Simulation summary

With r2SCAN+rVV10 with HSE06 band edges, we obtain for the iron interstitial in ordered AlSb0.75As0.25 (space group P-43m) (alloy with ordered site occupancies) (remark: a lower state may be missing) a 0–0 transition energy for hole capture starting from charge state 0 of 1.15 eV, a d_FC (hole capture, initial charge state 0) of 0.18 eV, a mean energy of the phonons coupled to hole capture by a centre of charge 0 of 27 meV, a HR factor S, lower limit (h⁺ capture, charge state 0) of 6.7, a classical hole capture barrier (q = 0) of 1.28 eV and an emission bandwidth at 300 K for hole capture by a center of charge 0 of 0.24 eV.